DFT results

trigonal RbCdInBr6 [P312]
functional: r²SCAN
modulus of rigidity (Hill average): 5.74 GPa
E_Hill: 15.19 GPa
elastic stiffness coefficient c11: 31.22 GPa
elastic stiffness coefficient c12: 15.70 GPa
elastic stiffness coefficient c13: 10.45 GPa
elastic stiffness coefficient c33: 12.57 GPa

Mg2Hf2Pt4SbAs3 [C2]
functional: PET-OMAD-S (machine-learned potential)
modulus of rigidity (Hill average): 37.12 GPa
E_Hill: 100.7 GPa
highest zone-center phonon frequency of the computed cell: 273.1 cm⁻¹
ΔH_mix relative to MgHfPt2Sb2 (I-42d) and MgHfPt2As2 (I-42d): 9.168 meV atom⁻¹
Poisson's ratio from the Hill-averaged bulk and shear moduli: 0.356
polycrystalline longitudinal elastic wave velocity v_l: 3.908 km s⁻¹

orthorhombic Cu3Ag2Al4 [Imm2]
functional: PET-OMat-S (machine-learned potential)
modulus of rigidity (Hill average): 28.42 GPa
E_Hill: 78.06 GPa
highest zone-center phonon frequency of the computed cell: 289.9 cm⁻¹
ΔH_mix relative to Cu5Al4 (I4/mmm) and Ag5Al4 (I4/mmm): 42.21 meV atom⁻¹
Poisson's ratio from the Hill-averaged bulk and shear moduli: 0.373
polycrystalline longitudinal elastic wave velocity v_l: 4.673 km s⁻¹

tetragonal Zr4Ag3 [I4/mmm]
functional: PET-MAD-S 1.6 (machine-learned potential)
modulus of rigidity (Hill average): 39.56 GPa
E_Hill: 104.4 GPa
elastic stiffness coefficient c11: 129.3 GPa
elastic stiffness coefficient c12: 85.06 GPa
elastic stiffness coefficient c13: 82.45 GPa
elastic stiffness coefficient c33: 113.1 GPa